{"compound": "Lu5Cr6In11", "space_group": "Amm2", "method": "DFT-PBE", "formation energy [eV per atom]": 0.03}
{"compound": "La1 O6 Sc1 Y2", "space_group": "P3m1", "method": "DFT-PBE", "formation energy [eV per atom]": -3.43}
{"compound": "Se3 W1", "space_group": "Pm-3m", "method": "SevenNet-l3i5 (machine-learned potential)", "formation energy [eV per atom]": 0.43}
{"compound": "CdMg3SeTe3", "space_group": "P4/mmm", "method": "PET-OMat-S (machine-learned potential)", "formation energy [eV per atom]": -0.73}